## rhombohedral Sm2Mn2Fe15 (space group R-3m)
r²SCAN results
remark: 4f moments left out
net magnetization: 2.36 μ_B/atom

## NaSmGeO4 (space group Pnma)
r²SCAN results
remark: 4f moments left out
net magnetization: 0.00 μ_B/atom

## FeTiTaO6 (space group P42nm)
r²SCAN+U results
net magnetization: 0.00 μ_B/atom

## Nb3V5 (space group Cmmm)
r²SCAN results
remark: the magnetic order is undecided
net magnetization: 0.00 μ_B/atom

## Ac2HgS4 (space group C2/m)
r²SCAN results
net magnetization: 0.00 μ_B/atom

## La2Y2O (space group P4/mmm)
r²SCAN+rVV10 results
net magnetization: 0.00 μ_B/atom

## AgBiOTe (space group P4/nmm)
r²SCAN+rVV10 results
net magnetization: 0.00 μ_B/atom

## tetragonal CaRu2Al2B (space group P4/mmm)
r²SCAN results
net magnetization: 0.00 μ_B/atom